Computed values

A neutral missing rhodium atom (V_{Rh}) in Ir2Rh (P4/mmm, tetragonal) (54-atom host supercell) was studied in hybrid DFT (HSE06), where its density of states within about 0.4 eV of the Fermi level equals 0.818 states/eV per atom. Within DFT-PBEsol, gold on the magnesium site (Au_{Mg}) in Mg2Cd3STe4 (Cm, monoclinic) (site fraction 1/6) is found to have a substitution energy of 2.63 eV.